Simulation summary

LDA gives polar o-Hf0.5Zr0.5O2 with 3.12% of the cations replaced by Sr and 1.56% of the O sites left vacant as compensation ((001) epitaxial film, biaxial strain of -1%, alloy modelled by one Zr16Hf15SrO63 SQS, spatially uniform switching by oxygen transit through the metal planes, via Pbcm) (remark: the same calculation in r2SCAN+rVV10 missed its lab check; real films switch at far lower fields) an intrinsic switching field from the maximum slope of the energy path, forward of 18.9 MV/cm and an ideal coercive field from the steepest point of the switching energy profile, backward of 20.8 MV/cm.
r2SCAN+rVV10 gives Pca2₁ Hf0.75Zr0.25O2 with 6.25% Ti on the cation sites (zero stress, single Hf23Zr7Ti2O64 SQS, homogeneous polarization switching via the tetragonal phase) (remark: this method missed its lab check; real films switch at far lower fields) an intrinsic switching field from the maximum slope of the energy path, forward of 12.5 MV/cm and an ideal coercive field from the steepest point of the switching energy profile, backward of 18.2 MV/cm.
r2SCAN+rVV10 gives ZrO2 (orthorhombic, Pca21, polar) with 3.12% of the anions replaced by N and 3.12% by Cl (uniform P → −P switching, O through the cation planes via Pbcm, unstressed Zr32O60N2Cl2 cell) (remark: this method missed its lab check; real films switch at far lower fields) an intrinsic switching field from the maximum slope of the energy path, forward of 12.3 MV/cm and an ideal coercive field from the steepest point of the switching energy profile, backward of 12.1 MV/cm.
r²SCAN predicts that polar o-HfO2 with 6.25% of the cations replaced by Tb and 1.56% of the O sites left vacant as compensation (fully relaxed at zero stress, one Hf30Tb2O63 special quasirandom structure, uniform switching path that exchanges the polar and spacer layers) (remark: the same calculation in r2SCAN+rVV10 missed its lab check; another path to the same state is lower; real films switch at far lower fields) has an intrinsic switching field from the maximum slope of the energy path, forward of 13.5 MV/cm and an ideal coercive field from the steepest point of the switching energy profile, backward of 11.3 MV/cm.
LDA gives polar orthorhombic (Pca21) ZrO2 with Sc on 6.25% of the cation sites, compensating vacancies on 1.56% of the O sites and uncompensated vacancies on 3.12% of the O sites (stress-free, one quasi-random Zr30Sc2O61 cell, uniform polarization reversal with the polar and spacer layers swapping roles) (remark: the same calculation in r2SCAN+rVV10 missed its lab check; real films switch at far lower fields) an intrinsic switching field from the maximum slope of the energy path, forward of 9.2 MV/cm and an ideal coercive field from the steepest point of the switching energy profile, backward of 8.2 MV/cm.
LDA gives oxygen-deficient ferroelectric o-phase ZrO2 (Pca2_1), uncompensated, O-site vacancy fraction 1.56% ((001) film, in-plane strain 0% (biaxial), Zr32O63 cell, uniform P → −P via Pbcm, O ions crossing cation planes) (remark: the same calculation in r2SCAN+rVV10 missed its lab check; real films switch at far lower fields) an intrinsic switching field from the maximum slope of the energy path, forward of 13.7 MV/cm and an ideal coercive field from the steepest point of the switching energy profile, backward of 13.6 MV/cm.
r²SCAN gives polar orthorhombic (Pca21) ZrO2 with Ga on 6.25% of the cation sites and compensating vacancies on 1.56% of the O sites ((111) film at -1% biaxial strain, one quasi-random Zr30Ga2O63 cell, uniform polarization reversal with oxygen crossing the cation planes, through Pbcm) (remark: the same calculation in r2SCAN+rVV10 missed its lab check; the polar phase is strongly distorted; real films switch at far lower fields) an intrinsic switching field from the maximum slope of the energy path, forward of 15.3 MV/cm and an ideal coercive field from the steepest point of the switching energy profile, backward of 13.1 MV/cm.
GGA-PBEsol predicts that calcium-doped wurtzite ZnO (25% of cation sites) ((0001) layer under equibiaxial strain of +3%, one Zn36Ca12O48 special quasi-random cell, domain-wall-free polarity inversion through the h-BN-like layered structure) (remark: the same calculation in r2SCAN+rVV10 missed its lab check; real films switch at far lower fields) has an intrinsic switching field from the maximum slope of the energy path, forward of 11.6 MV/cm and an ideal coercive field from the steepest point of the switching energy profile, backward of 11.1 MV/cm.